DFT results

[r2SCAN+U] Magnéli phase tetravanadium heptoxide: shear modulus = 93 GPa, Young's modulus = 243 GPa
[r2SCAN+rVV10] Ag2 Ge1 Hg1 S1 Te3 in Cm: formation energy = -0.1 eV/atom
[r2SCAN+rVV10] Bi2 Cd1 Te4 in R-3m: volume = 33 Å³/atom
[r2SCAN+rVV10] Mg1 Pb4 S4 Se1 in C2/m: lowest optical vibration at Γ = 43 cm⁻¹, highest vibration at Γ, with the longitudinal shift = 300 cm⁻¹, mean frequency of the polar vibrations = 77 cm⁻¹
[r2SCAN+rVV10 with independent particles and HSE06's gap] Al2 Br4 Cl2 F4 H14 Mg2 O14 Zn5 in P-1: spread of the onset of absorption between polarisations = 3.66 eV, electronic permittivity by independent particles = 3.30, limiting solar efficiency of a film 500 nm thick = 3.1 %
[r2SCAN] Er1 Mg2 S3 in P-3m1, (10-12) face: work function = 2.3 eV
[r2SCAN, from the optical spectrum] Al1 Br3 La2 in P-3m1: plasma energy of the free electrons = 2.11 eV
[HSE06] Ba1 La2 Mn1 S4 Se1 in I4/mcm: theoretical least direct gap = 2.08 eV
[r2SCAN+rVV10] Cs2 S4 Sn1 Zn1 in C2/c, (001) face: surface energy = 0.3 J/m2
[PBEsol] N4 Sc1 Ti3 in Pm-3m: volume = 10 Å³/atom
[r2SCAN] Au1 Ba2 Pt2 in Immm: formation energy = -0.8 eV/atom
[PBEsol] Ru2 Sc1 Ti1 in P4/mmm: bulk modulus = 192 GPa
[r2SCAN] Al2(CN2)3 in R-3c: lattice thermal conductivity in its best direction at 300 K by the Boltzmann equation in r2SCAN = 19.02 W/(m K)
[r2SCAN] O6 Rh1 Sb1 Ti1 in P42nm, temperature: 300: lattice thermal conductivity along c at 300 K by the Boltzmann equation in r2SCAN = 21.48 W/(m K)
[HSE06] Ag1 N4 Pa3 S2 in I-4m2 (remark: without LO-TO splitting): highest zone-center phonon = 707 cm-1
[r2SCAN+rVV10] Bi2 Se1 Te1 in R-3m: magnetic moment = 0.0 μB/atom
[r2SCAN+rVV10] Cd5 I4 P2 in Cm, (110) face: surface energy = 0.4 J/m2
[r2SCAN+rVV10] Cs2 Si1 Te3 in C2/m: density = 4.30 g/cm³, energy above competing phases = -5 meV/atom, cohesive energy = 3.16 eV/atom
[r2SCAN+U] α1-chromium(II) diphosphate in C2/c: largest atomic moment = 3.15 μB, magnetisation = 0.00 T, lead of parallel spins over the best other order = -7 meV per magnetic atom
[r2SCAN] gallium vanadate (GaVO4) in P3121: shear modulus = 15 GPa, Young's modulus = 34 GPa
[HSE06] Cu1 Sb1 Se1 Te1 in P63mc: magnetic moment = 0.0 μB/atom
[r2SCAN] As1 Bi4 Cs1 Hf3 in P6/mmm: magnetic moment = 0.0 μB/atom
[HSE06] B2 O6 Sc1 Ti1 in P2/c: formation energy = -3.0 eV/atom
[Boltzmann equation in the hybrid HSE06] Cr2 Mg2 O14 P3 V1 in P1, temperature: 600 (remark: without scattering by spins): mean lattice thermal conductivity in HSE06 at 600 K = 2.6 W/(m K), lattice thermal conductivity in its worst direction at 600 K by the Boltzmann equation in HSE06 = 2.21 W/(m K), ratio of the best direction's lattice thermal conductivity to the worst's at 600 K by the Boltzmann equation in HSE06 = 1.29